Computed values

compound	system	method	remark	result
antipolar orthorhombic (Pbca) HfO2 with Ce on 12.5% of the cation sites	clamped to the polar phase's (111) plane at -2% biaxial strain, in its own lowest orientation, one quasi-random Hf28Ce4O64 cell	r2SCAN+rVV10	-	effective number of nearest neighbors of Ce 6.8; average first-shell bond length of Ce 2.253 Å; effective number of nearest neighbors of Hf 6.8; average first-shell bond length of Hf 2.126 Å; effective number of nearest neighbors of O 3.4; average first-shell bond length of O 2.136 Å
alpha-Al2O3	Pd-for-Al substitution, charge -2, spin 1/2, about C1 symmetry, nucleus: O with 3 Al at 1.77 to 1.86 Å and 1 Pd at 2.10 Å, 2.1 Å from the atom with the most spin	r2SCAN on HSE06 geometries	in a test radical the isotropic part was over 25% off the all-electron value	¹⁷O A_iso -18.2 MHz; ¹⁷O anisotropic hfi parameter (A∥ − a)/2 -6.39 MHz
gallium zinc oxide (amorphous, 2 Ga per 1 Zn)	O atom (bonded to 2 Ga and 1 Zn; 3.22 Å from the defect) at an O vacancy holding one H (charge +1; as H on metal; the missing O was bonded to 2 Ga and 1 Zn; nearest metals Ga at 1.8 Å, Zn at 2.1 Å, Ga at 2.7 Å, Ga at 3.6 Å and Ga at 3.6 Å)	r2SCAN meta-GGA	such values missed their lab check; a learned potential made the glass	¹⁷O quadrupolar coupling constant C_Q 4.22 MHz; asymmetry η_Q of the quadrupole coupling tensor 0.71
organosilicate glass (SiCOH) with CH2 as a quarter of its bridges (modelled as Si32C16O48H32)	one H2 molecule, at one cell's bottleneck, in a ring of 8 Si, 2 C and 6 O atoms, centred 2.17 Å from the nearest atom of the undisturbed glass, closest contact H to H 2.06 Å	r2SCAN+rVV10	the glass is a bond-switching model	hop length d over the migration barrier 5.7 Å; maximum displacement of any glass atom between the initial and final states of the hop 0.0 Å; diffusion barrier of that individual hop from its less stable site, with coarser settings 0.40 eV; E_TS − E(deeper site) for that single hop at coarser settings 0.45 eV
amorphous oxide with a metal composition of In:Ga:Zn = 1:1:4	O atom (neighbours Ga at 1.85 Å (which has 4 O), Zn at 1.91 Å (4 O), In at 2.11 Å (5 O)), no defects, quench #5, broadening = 1 eV, energy calibrated to expt. ZnO peak	r2SCAN with half a core hole	not checked against measurements; a learned potential made the glass	peak absorption cross section at the oxygen K edge (1st peak out of 3) 0.95 Mb; σ_abs at O K-edge peak 2 of 3 0.81 Mb; σ_abs at the 3rd of 3 O K-edge peaks 0.49 Mb
Pd at the Rh/α-Al2O3 coincidence phase boundary, (111) plane of Rh against the Al-terminated (0001) plane of α-Al2O3	most compressed Rh site substituted (one solute per 0.75 nm²), 3:1 commensurate cells, misorientation 30°, Al2O3 strains -2.2% and -2.2%	r2SCAN meta-GGA	not checked against measurements; an idealized interface, with no sites tried inside the Al2O3; the cell's two interfaces act on each other across the thin layer; the host has moments that may be an artifact	energy change on moving the solute from a substitutional site in bulk Rh to the segregation site -0.19 eV
hydroxylated monoclinic HfO2(001), with 7.6 bridging OH per nm²	band of the bend of OH bonded to two Hf (the highest in wavenumber of 4 such; 2 modes per cell) at the reacting site after the step O-H* + O-HfCl3* → (O)2HfCl2* + HCl (earlier: HfCl4 binds at O-H and loses Cl as HCl; one surface proton had also moved), 1.1 nm² cell	r2SCAN+rVV10	not checked against measurements; the product may have lower forms	IR intensity per cell with the field normal to the surface 0.3 km/mol
amorphous oxide with a metal composition of In:Ga:Zn = 1:3:2	O atom (bonded to 1 Ga and 3 Zn; 2.88 Å from the defect) at interstitial H (charge -1; as H on metal; nearest metals Zn at 1.6 Å, Ga at 1.9 Å, Ga at 2.7 Å, Zn at 2.7 Å and Zn at 3.6 Å)	LAK on r2SCAN geometries	such values missed their lab check; a learned potential made the glass; usually not the lowest form at this charge	¹⁷O quadrupolar coupling constant C_Q 3.17 MHz